Calculated properties

When Ti11Sb5 (C2, monoclinic) is calculated with TM, the average DOS within approximately ±0.4 eV of the Fermi level is 1.029 states/eV per atom. We ran DFT-r2SCAN on InZr4C2S (P-6m2, hexagonal) and found that its average DOS within approximately ±0.4 eV of the Fermi level is 0.250 states/eV per atom. We ran r²SCAN+SOC on Sn3TiS4Te4 (C2/m, monoclinic) and found that its average DOS within approximately ±0.4 eV of the Fermi level is 0.332 states/eV per atom. When a neutral C interstitial in MoCo2Al (P4/mmm) (32-atom cell) is calculated with DFT-PBEsol, the average DOS within approximately ±0.4 eV of the Fermi level is 0.673 states/eV per atom. We ran optB88-vdW on Zr2TiSi2 (P4/mbm) and found that its average DOS within approximately ±0.4 eV of the Fermi level is 0.854 states/eV per atom. We ran rev-vdW-DF2 on a neutral Ge vacancy in Pt7Ge (Fm-3m) (32-atom cell) and found that its average DOS within approximately ±0.4 eV of the Fermi level is 1.052 states/eV per atom. When a neutral zirconium monovacancy in InAgZr6 (Pm-3, cubic) (32-atom supercell) is calculated with DFT-HSE06, the average DOS within approximately ±0.4 eV of the Fermi level is 0.819 states/eV per atom. When a scandium-on-yttrium substitution (next to 3 Bi, 2 Ga and 10 Y) in Bi3Ga3Y10 (P-62m, hexagonal) (sublattice concentration 1/20) is calculated with DFT-PBEsol, the average DOS within approximately ±0.4 eV of the Fermi level is 0.794 states/eV per atom. When a neutral Sc vacancy in Sc2Zn2Sn (P4/mbm) (30-atom cell) is calculated with DFT-r2SCAN, the average DOS within approximately ±0.4 eV of the Fermi level is 0.534 states/eV per atom. We ran optB88-vdW on Nb2Ta3C2N3 (P3m1, trigonal) and found that its average DOS within approximately ±0.4 eV of the Fermi level is 0.453 states/eV per atom. We ran DFT (LDA) on a neutral Co vacancy in NbCo2Cu (Fm-3m) (32-atom cell) and found that its average DOS within approximately ±0.4 eV of the Fermi level is 0.699 states/eV per atom. We ran r²SCAN+SOC on Al2Ti (Cmmm, orthorhombic) and found that its average DOS within approximately ±0.4 eV of the Fermi level is 0.438 states/eV per atom. We ran r²SCAN-L on an iron-on-iridium substitution (5-fold site) in Ir5Ge7 (I4mm, tetragonal) (sublattice concentration 1/15) and found that its average DOS within approximately ±0.4 eV of the Fermi level is 0.416 states/eV per atom. When an iodine-on-tellurium substitution (site 2 of 2) in Nb2Te (C2/m, monoclinic) (sublattice concentration 1/12) is calculated with BLYP, the average DOS within approximately ±0.4 eV of the Fermi level is 0.661 states/eV per atom. When a neutral native aluminum interstitial in Al4Zn3MgBa2 (P-4m2, tetragonal) (30-atom supercell) is calculated with BEEF-vdW, the average DOS within approximately ±0.4 eV of the Fermi level is 0.416 states/eV per atom. We ran vdW-DF3-opt2 on a lead-on-tantalum substitution in TaSi2 (P3212, trigonal) (sublattice concentration 1/9) and found that its average DOS within approximately ±0.4 eV of the Fermi level is 0.321 states/eV per atom. When Rh2SrB2N (I4/mmm, tetragonal) is calculated with DFT-r2SCAN, the average DOS within approximately ±0.4 eV of the Fermi level is 0.253 states/eV per atom. When Chevrel phase Mo6CaS8 is calculated with r²SCAN+rVV10, the average DOS within approximately ±0.4 eV of the Fermi level is 0.516 states/eV per atom. We ran DFT-PBEsol on Au2TaZr7C4As2 (P3m1, trigonal) (intermediate defect pair) and found that its average DOS within approximately ±0.4 eV of the Fermi level is 0.517 states/eV per atom. When a neutral rubidium monovacancy in RbO8 (P4/mmm, tetragonal) (36-atom supercell) is calculated with r²SCAN+D3(BJ), the average DOS within approximately ±0.4 eV of the Fermi level is 0.366 states/eV per atom. When In5Pt11 (P2/m, monoclinic) is calculated with DFT-PBEsol, the average DOS within approximately ±0.4 eV of the Fermi level is 0.436 states/eV per atom. We ran SOGGA on ZrSb (Cmcm, orthorhombic) and found that its average DOS within approximately ±0.4 eV of the Fermi level is 0.653 states/eV per atom. When Ga4NbTiV4 (P4/m, tetragonal) is calculated with HSE12s, the average DOS within approximately ±0.4 eV of the Fermi level is 0.554 states/eV per atom and the ΔH_mix relative to V2NbGa2 (P4/mbm) and V2TiGa2 (P4/mbm) is -5.760 meV/atom. We ran DFT-r2SCAN on neutral copper on the gold site in Cu4AuLa (F-43m, cubic) (24-atom supercell) and found that its average DOS within approximately ±0.4 eV of the Fermi level is 0.454 states/eV per atom.